ZrO2 (polar orthorhombic, No. 29) doped with Ge and Ti on 6.25% and 6.25% of the cation sites respectively (cell and ions relaxed to zero stress, single Zr28Ge2Ti2O64 SQS cell, single-domain state, 1 along the long axis, 3 along P measured from the fluorite phase) was studied in DFT (LDA) (remark: not checked against measurements), where its elastic constant C44 equals 76 GPa, its elastic constant C55 equals 63 GPa and its elastic constant C66 equals 107 GPa.
polar orthorhombic (Pca21) ZrO2 with Sc on 6.25% of the cation sites and H on 3.12% of the anion sites (stress-free, one quasi-random Zr30Sc2O62H2 cell, single domain, axis 1 the long one and 3 along the polarization as counted from fluorite) was studied in r2SCAN+rVV10 (remark: not checked against measurements), where its elastic constant C44 equals 83 GPa, its elastic constant C55 equals 86 GPa and its elastic constant C66 equals 120 GPa.
polar orthorhombic (Pca21) HfO2 with Ca on 3.12% of the cation sites, compensating vacancies on 1.56% of the O sites and uncompensated vacancies on 1.56% of the O sites (stress-free, one quasi-random Hf31CaO62 cell, single domain, axis 1 the long one and 3 along the polarization as counted from fluorite) was studied in DFT (PBEsol) (remark: not checked against measurements), where its elastic constant C44 equals 85 GPa, its elastic constant C55 equals 83 GPa and its elastic constant C66 equals 118 GPa.
Within DFT (LDA), Gd–Si co-doped polar o-phase Hf0.5Zr0.5O2 (Pca2_1) with Gd on 6.25% and Si on 3.12% of cation sites, compensated by vacancies on 1.56% of O sites (cell and ions relaxed to zero stress, single Zr15Hf14Gd2SiO63 SQS cell, single-domain state, 1 along the long axis, 3 along P measured from the fluorite phase) (remark: not checked against measurements) is found to have an elastic constant C44 of 72 GPa, an elastic constant C55 of 71 GPa and an elastic constant C66 of 110 GPa.
HfO2 (polar orthorhombic, No. 29) doped with Sr and Ta on 6.25% and 12.5% of the cation sites respectively (cell and ions relaxed to zero stress, single Hf26Ta4Sr2O64 SQS cell, single-domain state, 1 along the long axis, 3 along P measured from the fluorite phase) was studied in DFT (r2SCAN) (remark: not checked against measurements), where its elastic constant C44 equals 85 GPa, its elastic constant C55 equals 72 GPa and its elastic constant C66 equals 113 GPa.
Pca2₁ Hf0.5Zr0.5O2 with 6.25% Ba on cation sites, compensated by vacancies on 3.12% of O sites ((001) film, 0% biaxial strain, Hf15Zr15Ba2O62 SQS cell, single domain, axis 1 = long axis, axis 3 ∥ P (fluorite reference)) was studied in DFT (PBEsol) (remark: not checked against measurements), where its elastic constant C44 equals 81 GPa, its elastic constant C55 equals 74 GPa and its elastic constant C66 equals 98 GPa.
polar orthorhombic (Pca21) ZrO2 with Sc on 3.12% of the cation sites and H on 1.56% of the anion sites (stress-free, one quasi-random Zr31ScO63H cell, single domain, axis 1 the long one and 3 along the polarization as counted from fluorite) was studied in r2SCAN+rVV10 (remark: not checked against measurements), where its elastic constant C44 equals 86 GPa, its elastic constant C55 equals 89 GPa and its elastic constant C66 equals 123 GPa.
polar orthorhombic (Pca21) HfO2 with Mg on 6.25% of the cation sites and Nb on 12.5% of the cation sites (stress-free, one quasi-random Hf26Nb4Mg2O64 cell, single domain, axis 1 the long one and 3 along the polarization as counted from fluorite) was studied in hybrid DFT (HSE06) (remark: not checked against measurements), where its elastic constant C44 equals 90 GPa, its elastic constant C55 equals 76 GPa and its elastic constant C66 equals 121 GPa.
polar orthorhombic (Pca21) ZrO2 with Si on 3.12% of the cation sites and Ce on 3.12% of the cation sites (stress-free, one quasi-random Zr30SiCeO64 cell, single domain, axis 1 the long one and 3 along the polarization as counted from fluorite) was studied in DFT (PBEsol) (remark: not checked against measurements), where its elastic constant C44 equals 73 GPa, its elastic constant C55 equals 69 GPa and its elastic constant C66 equals 103 GPa.
Within hybrid DFT (HSE06), Hf0.5Zr0.5O2 (polar orthorhombic, No. 29) doped with Ca and Ta on 6.25% and 12.5% of the cation sites respectively (cell and ions relaxed to zero stress, single Hf13Zr13Ta4Ca2O64 SQS cell, single-domain state, 1 along the long axis, 3 along P measured from the fluorite phase) (remark: not checked against measurements) is found to have an elastic constant C44 of 87 GPa, an elastic constant C55 of 76 GPa and an elastic constant C66 of 119 GPa.
polar orthorhombic ZrO2 doped with 3.12% Mg (cation-site basis) with both compensating (1.56%) and uncompensated (3.12%) vacancies on the O sites (cell and ions relaxed to zero stress, single Zr31MgO61 SQS cell, single-domain state, 1 along the long axis, 3 along P measured from the fluorite phase) was studied in DFT (r2SCAN) (remark: not checked against measurements), where its elastic constant C44 equals 71 GPa, its elastic constant C55 equals 68 GPa and its elastic constant C66 equals 103 GPa.